## Pd₄S (P4̄2₁c, tetragonal)
DFT (r2SCAN) results
incompressibility: 157 GPa

## A15 IrV₃, vanadium-site platinum (Pt_V), site fraction 1/24
DFT (r2SCAN) results
electronic density of states near the Fermi level (within about 0.4 eV): 0.776 states/eV per atom

## CdMg₂O₃ (P2/m, monoclinic)
hybrid DFT (HSE06) results
E_f: -2.1 eV per atom

## In4Al3Sb7 (Imm2), Hg substituting for In (site 2 of 2), 1 in 8
r2SCAN+rVV10+SOC results
remark: doubtful: it includes the strain energy of another functional's geometry
substitutional energy: 0.9 eV

## Ni₂Zr₅ (C2/c, monoclinic)
r2SCAN+rVV10 results
electronic density of states near the Fermi level (within about 0.4 eV): 1.070 states/eV per atom

## chalcopyrite AgInSe₂, (110) slab, 4.3 Å slab
WC results
remark: doubtful: it includes the strain energy of another functional's geometry
surface energy per unit area: 0.3 J/m²

## GeSn (P2₁, monoclinic), neutral vacancy on the tin sublattice (VSn) (site 3 of 3), 24-atom simulation cell, Sn-rich chemical potentials
PET-OMat-S (machine-learned potential) results
formation energy E_f: 1.4 eV

## Ga₂MgN₄Si (I4̄2m, tetragonal), (100) slab, 6.8 Å slab
hybrid DFT (HSE06) results
EA: 5.8 eV

## Al₈CaNi₄ (C2/m, monoclinic), neutral hydrogen at an interstitial site (Hᵢ), pure-element reservoirs, 26-atom supercell
hybrid DFT (HSE06) results
remark: doubtful: it includes the strain energy of another functional's geometry
formation energy E_f: 0.2 eV

## Cs₂Pt₃Te₄ (Fmmm, orthorhombic), neutral vacancy on the platinum sublattice (VPt) (site 1 of 2), pure-element reservoirs, 36-atom supercell
MACE-MPA-0 (machine-learned potential) results
formation energy E_f: 1.2 eV

## MgSn4ZnO6, neutral Mg-on-Sn antisite (site 3 of 4) in a sheet, 36-atom cell
vdW-DF2 results
remark: doubtful
EA: 3.1 eV

## AgW₇ (Cmmm, orthorhombic), (100) slab, 7.9 Å slab
DFT (r2SCAN) results
electronic density of states near the Fermi level (within about 0.2 eV): 0.710 states/eV per atom

## SnTi₂ (P6₃/mmc, hexagonal), (101̄0) slab, 16.3 Å slab
r2SCAN-L results
calculated electronic band gap: 0.0 eV

## InTi₃ (Pm3̄n, cubic), neutral antisite indium on the titanium sublattice (InTi), 32-atom simulation cell, Ti-rich chemical potentials
hybrid DFT (HSE06) results
remark: doubtful: it includes the strain energy of another functional's geometry
formation energy E_f: 0.6 eV

## monoclinic GeO₂ (P2₁/c, monoclinic), (001) slab, 9.6 Å slab
r2SCAN+rVV10 results
remark: doubtful: it includes the strain energy of another functional's geometry
surface energy per unit area: 1.8 J/m²

## NNi₂Si₂Sr (I4/mmm, tetragonal), neutral vacancy on the nitrogen sublattice (VN), 30-atom supercell
HSEsol results
electronic density of states near the Fermi level (within about 0.4 eV): 0.334 states/eV per atom

## CuGa₃Ir₄La₂ (P4̄m2, tetragonal), neutral vacancy on the iridium sublattice (VIr) (site 2 of 3), pure-element reservoirs, 30-atom supercell
DFT (PBEsol) results
formation energy E_f: 1.3 eV

## CrN₄Ti₂Zr (I4/mmm, tetragonal), neutral vacancy on the zirconium sublattice (VZr), pure-element reservoirs, 32-atom supercell
MACE-MPA-0 (machine-learned potential) results
formation energy E_f: 3.4 eV

## hexagonal H₃O₃Tb, (0001) slab, 3.5 Å slab
DFT (r2SCAN) results
net spin moment: 0.9 Bohr magnetons per atom

## Mn₂S₆Ta (C2/m, monoclinic), atomically thin sheet, 1-layer-thick film
rVV10 results
remark: doubtful: the k-mesh, or the interpolation on it, may be too coarse
net spin moment: 0.6 Bohr magnetons per atom

## CaBiS2Br (C2/m), (010) surface, 4.0 Å film
DFT (PBEsol) results
EA: 3.7 eV

## GeSi3C3Sn (Amm2), B substituting for C (4-fold site), 1 in 12
DFT (PBEsol) results
electronic density of states near the Fermi level (within about 0.4 eV): 0.078 states/eV per atom

## HfIr₂Sc (P4/mmm, tetragonal), scandium-site tantalum (TaSc), site fraction 1/8
DFT (r2SCAN) results
a-axis lattice constant: 3.113 angstrom
cell parameter along the c axis: 7.004 angstrom
mean distance between the dopant and its 14 nearest neighbours: 2.975 angstrom
per-atom volume change ΔV/V0: -0.447 %

## CdCs₂F₆Ni (Fm3̄m, cubic)
DFT (r2SCAN) results
remark: not the ground state
calculated largest gap near EF: 2.949 eV
calculated energy gap between occupied and unoccupied states: 2.949 eV

## CsMg₄P₄Rb₃ (I4mm, tetragonal)
DFT (r2SCAN) results
E_f: -0.8 eV per atom

## AgCu₂Sb₂Sr (P3̄m1, trigonal), strontium-site hafnium (HfSr), site fraction 1/4
r2SCAN+D3(BJ)+SOC results
electronic density of states near the Fermi level (within about 0.4 eV): 0.279 states/eV per atom

## Li₂Na₂NpO₅ (Cm, monoclinic), (010) slab, 9.0 Å slab
HSE12s results
EA: 1.7 eV

## Pd₆Si₄Zr (P6̄m2, hexagonal)
hybrid DFT (HSE06) results
electronic density of states near the Fermi level (within about 0.4 eV): 0.307 states/eV per atom

## Ga₄NiTi₅ (P4/mmm, tetragonal), (110) slab, 3.9 Å slab
hybrid DFT (HSE06) results
calculated electronic band gap: 0.0 eV

## V3Ag2SbS6 (P-62m), neutral V vacancy, 36-atom cell, from the pure elements
DFT-LDA results
remark: doubtful: it includes the strain energy of another functional's geometry
formation energy E_f: 5.2 eV

## AuCuF₆ (P2₁/c, monoclinic), (010) slab, 5.5 Å slab
hybrid DFT (HSE06) results
calculated minimum direct energy gap: 1.754 eV

## As₄Ga₅P (I4̄m2, tetragonal), (100) slab, 7.9 Å slab
SCAN+rVV10 results
EA: 4.0 eV